1. cubic zinc sulphide, P-on-Zn substitution (PZn): DFT-HSE06 ZPL energy for hole capture by the 0 charge state 1.91 eV, Franck–Condon shift for hole capture at charge 0 1.03 eV, average phonon energy ⟨ħω⟩ for hole trapping at a defect of charge 0 17 meV, lower bound on the HR factor for hole capture at charge 0 59.2, crossing-point barrier for nonradiative multiphonon hole capture by the center in charge state 0 0.19 eV, peak photon energy emitted if hole capture by the 0 charge state is radiative 0.88 eV
2. β-Si3N4(0001) with 6.0 NH2/nm² and 6.0 NH/nm², band of the symmetric Si-C stretch of CH3 bonded to Si (mixed with the symmetric Si-N stretch of NH bonded to two Si; 2 modes per cell) at the reacting site after the step N-H* + SiMe3(NMe2) → N-SiMe2(NMe2)* + CH4, simulation cell of 1.5 nm²: DFT-PBEsol (remark: not checked against measurements; the product may have lower forms) surface-normal component of the infrared intensity per cell 2.6 km/mol
3. diffusion of the pair of substitutional Cl and a vacancy on Si sites along the (011) twin boundary in MnP-type NiSi: DFT-r2SCAN (remark: not checked against measurements) barrier height for diffusive migration along [100] 1.45 eV, barrier height for diffusive migration along [01-1] 1.41 eV, lowest-direction migration energy relative to bulk -0.04 eV, migration barrier in the easiest direction minus the bulk's, plus the segregation energy -0.46 eV
4. gaseous FeCpCl, name: chloro(cyclopentadienyl)iron: binary-encounter-Bethe (BEB) theory on Hartree-Fock orbitals with an ωB97M-V threshold (remark: not checked against measurements) total electron ionization cross section at 10 eV 0.226 Å²
5. hydroxyl-covered (0001) face of alpha-Al2O3 with 15.3 bridged OH groups/nm², band of the Hf-O stretch of OH bonded to Hf (mixed with the motion of the slab's own bonds; 3 modes per cell) at the reacting site before the step O-H* + O-Hf(OH)3* → (O)2Hf(OH)2* + H2O (earlier: HfCl4 binds at O-H and loses Cl as HCl, then H2O replaces the grafted group's Cl with OH, releasing HCl (three times)), simulation cell of 1.4 nm²: DFT-PBEsol (remark: such values missed their lab check in r2SCAN+rVV10; less sure, as it couples to atoms that were held) harmonic vibrational frequency (intensity-weighted average) 578 cm^-1
6. gaseous SiH2F(NsBu2), name: (di-sec-butylamino)fluorosilane: G0W0@ωB97X-D3(BJ)//ωB97X-D3(BJ) binding energy of occupied level 19 counted down from the HOMO, degenerate levels counted once 17.8 eV, binding energy of occupied level 20 counted down from the HOMO, degenerate levels counted once 19.1 eV, binding energy of occupied level 21 counted down from the HOMO, degenerate levels counted once 19.7 eV
7. F on O's site in amorphous In-Ga-Zn oxide (In:Ga:Zn = 1:3:2), at an O site originally bonded to Ga at 1.86 Å, Ga at 1.87 Å, Ga at 2.19 Å, In at 2.30 Å: DFT-r2SCAN (remark: a learned potential made the glass; not checked against measurements; one site in one model) Fermi level, counted upwards from the conduction band minimum, at which the ion takes two electrons and parts into a neutral O vacancy and a distant ion (charge +1) 0.35 eV
8. Si(100)-(2×1), with one H on each dimer atom, reaction Si-H* + CoCp2 → Si-C5H5* + CoH(C5H5) (ligand's swap with surface hydrogen), 1.18 nm² cell: rev-vdW-DF2//r2SCAN+rVV10 (remark: not checked against measurements) adsorption energy before reaction (negative if bound) -0.56 eV, overall reaction energy, from separated reactants to separated products 2.32 eV, overall reaction energy at the best site found, separated reactants to separated products 2.25 eV, energy of the adsorbed products relative to the separated reactants, before desorption 0.51 eV, product desorption energy 1.81 eV
9. amorphous InGaZnO_x (In/Ga/Zn molar ratio 2/3/1), O atom (bonded to 1 In and 2 Ga; 3.27 Å from the defect) at an O vacancy (charge 0; the missing O was bonded to 2 Ga and 1 Zn; nearest metals Ga at 0.9 Å, Ga at 2.0 Å, Zn at 2.2 Å, Zn at 2.9 Å and Ga at 3.2 Å): HSE06 on r2SCAN geometries (remark: such values missed their lab check; a learned potential made the glass; includes a lasting rearrangement of the glass) ¹⁷O NMR quadrupolar coupling parameter C_Q 4.89 MHz
10. silicon carbide (SiC) [P63mc, #186], N interstitial at the Si-core 30° basal Shockley partial dislocation, 4H polytype, Burgers vector 1/3⟨1-100⟩, line along ⟨11-20⟩, glide plane (0001), core structure: glide set, with its core atoms paired along the line, one defect per 12.3 Å of line: HSE06 on r2SCAN geometries (remark: not checked against measurements) stable q (core site, E_F − E_V = E_g/2) 1 e, most stable charge state in the bulk with the Fermi level at mid-gap 0.00 e, charge transition level ε(+1/-1) at the dislocation core, relative to the bulk VBM 1.90 eV, Fermi level above the bulk VBM at which the defect in the bulk changes between charge states +3 and +1 0.67 eV, Fermi level above the bulk VBM at which the defect in the bulk changes between charge states +1 and 0 0.96 eV, Fermi level above the bulk VBM at which the defect in the bulk changes between charge states 0 and -1 1.99 eV
11. Mo(110) with half a monolayer of O adsorbed at three-fold hollows in a (2×1) pattern, Cl atom (bonded to 3 Mo of the surface) of reacted WCl5 (split into Cl4W (on Mo and O) and Cl (on Mo)), surface concentration Γ = 0.89 nm⁻²: PBEsol ΔSCF on r2SCAN+rVV10 geometries (remark: its lab check passed, but had no case like this; other products may be lower) binding energy of the Cl 2p3/2 photoemission line (zero at the Fermi level, calibrated using one measured line) 199.00 eV
12. hydroxylated rutile SnO2(110), with 4.7 terminal OH and 4.7 bridging OH per nm², ordered monolayer of the aminosilane C16H37NSi (O-H* + R-SiMe2(NMe2) → O-SiMe2R* + HNMe2, R = dodecyl), areal density 3.11 nm⁻², 2-molecule supercell: optB88-vdW on rev-vdW-DF2 geometries (remark: not checked against measurements; sensitive to the slab's thickness) SAM formation energy per molecule vs the unfunctionalized surface and gas-phase precursor (negative if exothermic) -1.63 eV
13. amorphous InGaZnO4 (cooled at 270 K/ps), Ga atom (bonded to 4 O; 3.47 Å from the defect) at an O vacancy with one H 3.5 Å away (charge -1; as H on metal; the missing O was bonded to 1 In and 3 Zn; the metals nearest to the vacant site are In at 1.6 Å, In at 1.8 Å, Zn at 2.0 Å, Zn at 3.6 Å and In at 3.9 Å): LAK on r2SCAN geometries (remark: such values missed their lab check; a learned potential made the glass; metals trap two of the electrons, and in HSE06 such forms are almost never as stable as charge +1; includes a lasting rearrangement of the glass) ⁷¹Ga quadrupole coupling C_Q (eQV_zz/h) -10.8 MHz
14. wurtzite AlN [P63mc], Zr on Al's site next to interstitial N, in its lowest form at each charge: DFT-r2SCAN (remark: not checked against measurements) defect relaxation volume for q = 0 17.8 Å3, formation energy sensitivity to equibiaxial tensile strain in the (001) plane for the defect with charge 0, ∂E_form/∂ε -532 meV/%, lowest slope of formation energy vs. tensile strain among defect orientations, uniaxial stress along [100], charge 0 -197 meV/%, highest slope of formation energy vs. tensile strain among defect orientations, uniaxial stress along [100], charge 0 -186 meV/%
15. adsorbate-free W (110) facet, C atom (bonded to H and 2 C, and to W of the surface; one of 2 alike) of intact adsorbed (benzene)(1,3-cyclohexadiene)ruthenium, surface concentration Γ = 0.88 nm⁻²: PBEsol ΔSCF on r2SCAN+rVV10 geometries (remark: its lab check passed, but had no case like this; partly dissociated, with a bond stretched by over 18%) binding energy of the C 1s photoemission line (zero at the Fermi level, calibrated using one measured line) 283.82 eV
16. wurtzite gallium(III) nitride [P63mc, #186], Fe-As pair (FeGa–AsN), charge 0, spin 5/2, about C3v symmetry, nucleus: N with 3 Ga at 1.94 Å and 1 Fe at 1.95 Å, 1.95 Å from the atom with the most spin, mean of 3 alike: r2SCAN on HSE06 geometries ¹⁴N nuclear quadrupole coupling constant -1.22 MHz, Voronoi atomic spin population ρ 0.182 electrons
17. hexafluoroacetylacetone (enol) adsorbed on bare bixbyite In2O3(111), undissociated, 0.56 molecules/nm²: rev-vdW-DF2//r2SCAN+rVV10 (remark: not checked against measurements) adsorbate binding energy E_b (more negative = stronger binding) -1.73 eV
18. o-hafnia [Pca21, #29], vacancy-C pair (VO–CO), net charge +1, electron spin 1/2, host O sites with 4 bonds to Hf averaging 2.18 Å and 4 averaging 2.18 Å, symmetry close to C1: DFT-HSE06 (remark: this charge is never the stable one; the electron may be partly the host's own) combined contribution of all carbon atoms to the net spin magnetisation 0.69 electrons, combined contribution of all hafnium atoms to the net spin magnetisation 0.10 electrons, combined contribution of all oxygen atoms to the net spin magnetisation 0.20 electrons
19. silicon dangling bond with C_2O back-bonds near the interface of a SiO2 layer on 3C-SiC(001), 0.7 Å into the 3C-SiC from interface 1, Fermi level at the VBM of 3C-SiC, against H2 molecules: HISS (remark: one site in one model; not checked against measurements) formation energy of the defect in charge state +1 relative to the same site passivated by hydrogen -0.09 eV, formation energy of the defect in charge state 0 relative to the same site passivated by hydrogen 1.61 eV, formation energy of the defect in charge state -1 relative to the same site passivated by hydrogen 4.98 eV
20. monoclinic ZrO2 [P21/c], Al on Zr's site, charge -1, C1 symmetry: DFT-r2SCAN mean separation of the defect's aluminum atom from 2 neighbouring oxygen atoms 1.899 Å, net μ_spin 0 Bohr magnetons
21. (101)-oriented alpha-cristobalite SiO2 with 4.9 Q3 Si-OH surface sites per nm², band of the O-H stretch of weakly hydrogen-bonded OH bonded to Si (the lower in wavenumber of 2 such; one mode per cell) at the reacting site after the step O-SiMe3* + [AlMe2(OiPr)]2 → O-Al2Me3(OiPr)2* + SiMe4 (earlier: SiMe3(NMe2) binds at O-H and loses NMe2 as HNMe2), simulation cell of 1.6 nm²: DFT-PBEsol (remark: not checked against measurements; the product may have lower forms; rough, from few k-points) in-plane IR intensity per cell (x + y) 510 km/mol
22. rutile (titania), Co-on-Ti substitution (CoTi), charge +1, spin 1, about C1 symmetry, nucleus: O with 3 Ti at 1.94 to 1.98 Å, 2.83 Å from the atom with the most spin: DFT-HSE06 (remark: this charge is never the stable one) oxygen-17 hyperfine interaction tensor eigenvalue closest to zero -0.29 MHz, oxygen-17 hyperfine interaction tensor eigenvalue with the middle absolute value -0.39 MHz, principal component of A(¹⁷O) with the largest absolute value -4.98 MHz, core spin-polarisation contribution to A_iso(¹⁷O) 1.18 MHz
23. hydroxyl-terminated β-Ga2O3(010), 5.8 terminal OH and 5.8 bridging OH per nm², reaction O-GaEt2* + H2O2 → O-GaEt(OEt)* + H2O (oxidant's insertion; following O-H* + GaEt3 → O-GaEt2* + C2H6; the grafted Ga is bonded to one O and one OH of the surface), surface supercell of 1.37 nm²: r2SCAN+rVV10 zero-point energy correction to the adsorption energy before reaction 0.09 eV, zero-point vibrational energy (ZPVE) correction to the reaction energy between separated reactants and separated products 0.02 eV
24. germanium (Ge) [Fd-3m, #227], Na on an interstitial site at the 90° Lomer dislocation, Burgers vector 1/2⟨110⟩, line along ⟨110⟩, glide plane (001), core structure: 5/7 ring, one defect per 16.1 Å of line: HSE06 on r2SCAN geometries (remark: not checked against measurements; an electronic state is unsure; the crystal between the cell's cores is strongly sheared) stable q (core site, E_F 12% of the way from VBM to CBM) 1 e, most stable charge state in the bulk with the Fermi level 12% of the way up the gap 1 e
25. amorphous InGaZnO_x (In/Ga/Zn molar ratio 10/1/1), mean spectrum of 8 random O atoms, defect-free, melt-quenched sample 6, broadened by 1 eV, energy scale aligned to the experimental peak of ZnO: LAK with a full core hole on r2SCAN geometries (remark: such values missed their lab check; a learned potential made the glass) photon energy at which the O K-edge absorption cross section first reaches 0.25 Mb 531.45 eV, O K-edge XAS centroid (528–548 eV) 538.27 eV, energy position of peak 1 of 2 in the O K-edge X-ray absorption near-edge structure 533.5 eV, photon energy of O K-edge absorption peak 2 of 2 537.7 eV
26. amorphous InGaZnO_x (In/Ga/Zn molar ratio 3/2/1), O atom (bonded to 2 In and 2 Ga; 3.25 Å from the defect) at interstitial H (charge +1; as a hydroxyl; nearest metals Ga at 2.3 Å, Zn at 2.5 Å, Ga at 2.7 Å, In at 2.7 Å and Ga at 3.0 Å): DFT-r2SCAN (remark: not checked against measurements; a learned potential made the glass; without the cell's charged background, about 0.2 eV higher per unit of positive charge; with the core hole its sign may differ) O 1s binding energy shift in the initial-state approximation, relative to the O mean in the pristine film 0.42 eV, O 1s binding energy shift without final-state effects, relative to the same atom in the absence of the defect 0.05 eV
27. SiF on Si-terminated tetragonal WSi2(112) with 12.1 preadsorbed O atoms per nm², A = 1.24 nm²: r2SCAN+rVV10//rev-vdW-DF2 (remark: the same calculation in rev-vdW-DF2 missed its lab check on clean surfaces; the surface itself rearranges; the layer rearranges into a higher form than its reference, and a lower one may exist; an adsorbed state may be short-lived; may include a further rebuilding of the surface) E_form (ref. HF(g), SiH4(g), H2(g)) -1.14 eV, ΔΔE_ads vs. clean surface (positive = weaker binding) 0.26 eV
28. adsorbate-free Ta (110) facet, surface Ta atom (bonded to H and 10 Ta; level with the adsorbate-free surface's top heavy atom; one of 2 alike) beside reacted C2H4 (split into C2H2 (on Ta) and 2 × H (on Ta)), surface concentration Γ = 0.81 nm⁻²: RPBE ΔSCF on r2SCAN+rVV10 geometries (remark: other products may be lower) binding energy of the Ta 4f7/2 photoemission line (zero at the Fermi level, calibrated using one measured line) 21.90 eV, Ta 4f7/2 chemical shift referenced to the substrate's own Ta 4f7/2 line 0.33 eV
29. intergranular diffusion of Zn along the Σ5 (210)[001] symmetrical tilt boundary in fcc Ir: RPBE (remark: the same calculation in r2SCAN missed its lab check) E_segr vs the solute in its ground-state site in bulk Ir (<0 = bound) -0.31 eV
30. solid Nd(ptac)3(bipy), crystal of discrete molecules packed in P-1, 2 f.u. in the primitive cell: rev-vdW-DF2 average Nd-O bond distance 2.419 Å, average Nd-N bond distance 2.632 Å, shortest intermolecular oxygen–hydrogen contact distance 2.41 Å, shortest intermolecular carbon–hydrogen contact distance 2.69 Å, minimum intermolecular C–C distance 3.35 Å, shortest intermolecular neodymium–carbon contact distance 4.09 Å
31. reaction Hf(NH3)Cp2Cl2* → HfCp2Cl2* + NH3* on Hf/N-terminated HfN(100): harmonic transition-state theory on r2SCAN+rVV10//rev-vdW-DF2 (remark: the same calculation in rev-vdW-DF2 missed its lab check on barriers; only an estimate, as no saddle converged) log10(k_1/s⁻¹), forward step, T = 200 °C 11.5, log10(k_1/s⁻¹), forward step, T = 300 °C 12.0, log10(k_1/s⁻¹), forward step, T = 400 °C 12.3, log10(k_rev/s⁻¹) at 300 °C, per site at unit coverages 3.5
32. symmetrically dimerized bare diamond(100)(2×1) surface, surface C atom (bonded to H and 3 C; 0.1 Å above the adsorbate-free surface's top heavy atom) beside reacted acetylacetone (enol) (split into C5H7O2 (on C) and H (on C)), surface concentration Γ = 0.99 nm⁻²: r2SCAN+rVV10 (remark: other products may be lower) internuclear distance of the carbon-hydrogen bond 1.08 Å, shortest C-C bond distance 1.52 Å, longest C–C bond 1.62 Å